## (20-21) hexagonal Ti2GeN surface (space group P6_3/mmc)
r2SCAN results
surface energy: 1.63 J/m²

## hexagonal Sr3Mg6Sn2Si3 (space group P6_3/m)
HSE06 results
calculated least direct gap: 0.57 eV

## cubic VO (vanadium monoxide) (space group Pm-3m)
r2SCAN results
shear modulus: 158 GPa
Young's modulus: 390 GPa

## monoclinic GeN2S2O8F6 (space group P2_1/c)
rev-vdW-DF2 results
energy of formation: -1.35 eV per atom

## tetragonal Mg3BeSe4 (space group I-42m)
r2SCAN+rVV10 results
energy of formation: -1.29 eV per atom

## (011) monoclinic Cs2Te2S surface (space group P2_1)
r2SCAN+rVV10 results
surface energy: 0.24 J/m²

## cubic Hf3P4 (space group I-43d)
r2SCAN results
bulk modulus: 140 GPa

## Cs4Al2O4(O2) (space group C2/m), (001) surface
r2SCAN results
remark: perhaps lowered by a distortion
surface energy: 0.34 J/m²

## hexagonal LuHfB4 (space group P6/mmm)
r2SCAN results
density: 10.47 g/cm³
energy above competing phases: -2 meV/atom
cohesive energy: 6.83 eV/atom
states at Fermi level: 0.19 per eV per atom

## Li2HgSiSe4 (space group I-42m)
r2SCAN+rVV10 results
bulk modulus: 40 GPa

## tetragonal CuGaSi2P4 (space group I-42m)
DD-r2SCANH with spin-orbit coupling results
excess of the least direct gap over the band gap by DD-r2SCANH: 0.17 eV

## LaPa7O19 (space group R3m)
r2SCAN results
shear modulus: 69 GPa
Young's modulus: 184 GPa

## (100) monoclinic NaGeTe2 surface (space group P2/m)
r2SCAN results
work function: 3.69 eV

## orthorhombic Cs2SrCdBiAs (space group Pmc2_1)
r2SCAN+rVV10 results
energy of formation: -0.72 eV per atom

## (11-2) monoclinic ordered Cd0.25Zn0.75Se surface (space group C2)
r2SCAN+rVV10 results
surface energy: 0.53 J/m²

## monoclinic LaSbSiO6 (space group P2_1/c)
r2SCAN results
lattice thermal conductivity in its best direction at 300 K by the Boltzmann equation in r2SCAN: 5.06 W/(m K)